compound; symmetry; case; theory; result
silicon(IV) selenide (SiSe₂); Ibam; -; PBEsol+D3(BJ); median optical excitation energy 6.104 eV
RbCuC2; P4/mmm; -; HSE06+BSE; median optical excitation energy 3.837 eV
montroydite (HgO); Pnma; -2.4% uniaxial strain along [010], other dimensions held; HSE06+BSE; median optical excitation energy 5.446 eV
BaCdO2; P4/nmm; on the lattice of BaZnO2; HSE06+BSE; median optical excitation energy 7.778 eV
InAl₃BP₅; R3m; constrained to the InAl₃BAs₅ lattice; DFT-r2SCAN; median optical excitation energy 4.637 eV
Mg₃Al₂P₄; C2/c; at 1.5 gigapascals; mTASK; median optical excitation energy 6.292 eV
SbNbO4; C2/c; -; DFT-r2SCAN; median optical excitation energy 6.009 eV
BaLi₄Sb₂; R3̄m; applied [0001]–[112̄0] shear of +6.75%; mBJ; median optical excitation energy 3.844 eV
Pb2HgO2Cl2; C2/m; +2.4% biaxial strain in the (010) plane; DFT (LDA); "median optical excitation energy 5.778 eV; elastic strain energy 3.734 meV atom⁻¹; mean in-plane normal stress in the tension-positive convention 1.194 GPa"
InNbP₂O₈; C2/m; -; DFT-r2SCAN; median optical excitation energy 6.570 eV
MgY₂HfO₆; R3; -; DFT-PBEsol; median optical excitation energy 8.873 eV
PbGe2SSe2; Imm2; -; AK13; median optical excitation energy 3.225 eV
Fr₂NiH₄; I4/mmm; at 1.5 gigapascals; DFT-r2SCAN; median optical excitation energy 7.397 eV
orthorhombic silicon(IV) sulfide; -; biaxially strained by -3% in the (010) plane; r2SCAN+D3(BJ); "median optical excitation energy 7.863 eV; elastic strain energy 9.521 meV atom⁻¹; mean in-plane normal stress in the tension-positive convention -2.089 GPa"
SiZrTi₂O₈; P422; -; DFT-r2SCAN; median optical excitation energy 6.774 eV
Sn₃P₄; P4̄3m; biaxially strained by -0.8% in the (111) plane; HSE06+BSE; median optical excitation energy 3.737 eV
KBaHgSb; F4̄3m; -; N12-SX; median optical excitation energy 2.340 eV
TiSHBr; R3m; constrained to the TiSHCl lattice; rVV10; "median optical excitation energy 3.763 eV; m_h* (harmonic average over directions) 2.343 m₀"
KBiZr₂O₆; R3; -; DFT-r2SCAN; median optical excitation energy 7.047 eV
HfTi2S4Se2; P-3m1; on the lattice of HfZr2S4Se2; r2SCAN+D3(BJ); median optical excitation energy 2.565 eV
In2Al6Sb5As3; P3m1; -1.5% biaxial strain in the (0001) plane; DFT-r2SCAN; "median optical excitation energy 4.078 eV; elastic strain energy 5.255 meV atom⁻¹; mean in-plane normal stress in the tension-positive convention -2.022 GPa"
RbLiGeF₆; P312; (112̄0)-plane biaxial strain: +3%, cell clamped out of plane; DFT-r2SCAN; "median optical excitation energy 16.67 eV; elastic strain energy 3.848 meV atom⁻¹; mean in-plane normal stress in the tension-positive convention 1.875 GPa"
Cs₄BiPO₅; Cm; -; HSE06+BSE; median optical excitation energy 6.613 eV
auric chloride (AuCl₃); P2₁/c; biaxially strained by +1.5% in the (001) plane; rMS-RPBEl; median optical excitation energy 4.800 eV